KYS2O8 (P-3) | r2SCAN + SOC | SOC-corrected r2SCAN band gap: 6.41 eV
Ag2Ba2Se3 (C2/m) | r2SCAN + SOC | SOC-corrected r2SCAN band gap: 1.56 eV
CH4LiO3P (P21/c) | r2SCAN + SOC | SOC-corrected r2SCAN band gap: 6.46 eV
C30H22Fe2N4O4 (P-1) | r2SCAN + SOC | SOC-corrected r2SCAN band gap: 3.12 eV